Computed values

kesterite Cu2ZnSnSe4 [I-4], vanadium-on-copper substitution (site 1 of 2), on 1 of 8 sublattice sites
functional: optPBE-vdW
remark: doubtful: the moment doesn't fit the electron count, so bands are partly filled on this k-mesh
total spin magnetic moment of the cell: 2.604 μ_B
largest single-site spin moment (m_max): 2.221 μ_B

Cu2HgBr3I [P1], neutral bromine-on-iodine antisite defect, 35-atom cell, chemical potentials of the pure elements
functional: rev-vdW-DF2
remark: doubtful: it includes the strain energy of another functional's geometry
formation energy: -0.14 eV

WNi2Co [Ama2]
functional: HSE06
remark: doubtful: the cells may be in different spin or electronic states, so their differences needn't come from the stated change
formation energy per atom: 0.27 eV per atom

Co5Pd (10-10) surface [P-3m1], 13.1 Å thick layer
functional: PET-OMat-S (machine-learned potential)
specific surface energy: 1.99 J/m2

Ca3GeN [Pm-3m]
functional: r2SCAN
DOS near EF (about ±0.4 eV): 0.639 states/eV per atom

ScAlGe (100) surface [Cmcm], 3.9 Å thick layer
functional: HSE06
calculated band gap: 0.00 eV

Hf2ZrSe2Te4 [P3m1]
functional: r2SCAN
DOS near EF (about ±0.4 eV): 0.164 states/eV per atom

Mg2CeSi2 [P4/mmm]
functional: optB88-vdW+U
calculated band gap: 0.00 eV

Ti2V2AlN3 [P63/mmc], oxygen-on-nitrogen substitution (next to 6 Ti), dopant: O, 16.7%
functional: OFR2
DOS near EF (about ±0.4 eV): 0.535 states/eV per atom

W2Mo2S2Te5Se [Cm]
functional: rev-vdW-DF2
volume per atom: 23.5 Å3/atom

Fe3Pt6Mn2Ni [C2/m]
functional: r2SCAN
remark: not the ground state
mean interatomic distance between nickel and its 12 nearest neighbouring atoms: 2.701 angstrom
mean interatomic distance between manganese and its 12 nearest neighbouring atoms: 2.735 angstrom

AuGaSe2 [P42/m], As substituting for Se, 1 in 16
functional: HSE06
energy of substitution: 1.87 eV

Y3LuS4Te2 [C2]
functional: r2SCAN
mean interatomic distance between lutetium and its 6 nearest neighbouring atoms: 2.799 angstrom
mean interatomic distance between yttrium and its 6 nearest neighbouring atoms: 2.838 angstrom

IrNiSe4 [C2/m], sheet, 1 layer
functional: rev-vdW-DF2
DOS near EF (about ±0.2 eV): 0.596 states/eV per atom

Rh4InSe8 [I-4m2], S substituting for Se (4-fold site), 1 in 16
functional: HISS
DOS near EF (about ±0.4 eV): 0.421 states/eV per atom

HfTiN [P3m1], O substituting for N, 1 in 9
functional: PBEsol
DOS near EF (about ±0.4 eV): 0.742 states/eV per atom

TaW8 [I4/mmm]
functional: PBEsol
DOS near EF (about ±0.4 eV): 0.395 states/eV per atom

PbSe2 [I4/mcm], (100) surface, 6.4 Å film
functional: r2SCAN+rVV10
E_vac − E_VBM: 5.04 eV

D022 VPt3 [I4/mmm], iridium-on-vanadium substitution, on 1 of 8 sublattice sites
functional: PBEsol
DOS near EF (about ±0.4 eV): 0.924 states/eV per atom
near-EF spin polarization: 14.90 %
total spin magnetic moment of the cell: 3.288 μ_B
largest single-site spin moment (m_max): 0.856 μ_B

V6Mo (100) surface [C2/m], 4.4 Å thick layer
functional: LDA
work function φ: 4.11 eV

BaMgAg2In (100) surface [I-4m2], 4.5 Å thick layer
functional: HISS
work function φ: 2.83 eV

Sc3BC3, (110) film, about 12 Å thick (on the ordered crystal's own axes), with Mg for the outermost Sc
functional: r2SCAN
work function φ: 4.43 eV

Sn2GeSi [Ama2], (100) surface, 8.5 Å film, hydrogen-capped
functional: SG4
E_vac − E_VBM: 4.38 eV

KAgCO3 [Ibca], gallium-on-carbon substitution, on 1 of 4 sublattice sites
functional: SevenNet-0 (machine-learned potential)
energy of substitution: 2.13 eV